Simulation summary

Q: What does r2SCAN give for Au3Rh (Pm-3m)?
A: The calculated density is 17.42 g/cm3, the mean distance to the closest neighbouring atom is 2.860 Å, the unit-cell parameter a is 4.044 Å and the average Au-site bond length (12 nearest neighbors) is 2.860 Å.

Task: estimate the rSCAN result for SeTl2 (P-3m1) (with the lattice vectors of In2Se) (remark: doubtful).
Answer: Fermi velocity averaged over the Fermi surface 8.055 10⁵ m/s